oxygen vacancy occupied by one hydrogen atom in low-density amorphous InGaZnO4 (ρ = 5.24 g/cm³), charge 0, with H bonded to In at 1.78 Å, Zn at 1.88 Å, and 2.44 Å from the nearest O; r2SCAN (remark: a learned potential made the glass); q_Bader(H): -0.45 e
indium monoarsenide (InAs) (F-43m, no. 216), H interstitial at the (111) CTB, a rotation twin, charge +1; r2SCAN; net atomic charge of H from Bader analysis, lowest-energy site in the fault: -0.32 e; nearest-neighbour distance of H at the lowest-energy site in the fault: 1.534 Å; Q_Bader(H), far from the fault: -0.32 e; shortest interatomic distance to H at a site far from the fault: 1.532 Å
an O vacancy holding one H in amorphous In-Ga-Zn oxide (In:Ga:Zn = 2:1:2), charge 0, with H bonded to Zn at 1.69 Å, In at 1.84 Å, and 2.78 Å from the nearest O; r2SCAN (remark: a learned potential made the glass); q_Bader(H): -0.39 e
RuAl (Pm-3m), interstitial H, most stable site, H next to 2 Ru and 2 Al; r2SCAN; net Bader charge of hydrogen: -0.52 e; hydrogen atomic volume V from Bader partitioning: 3.7 Å^3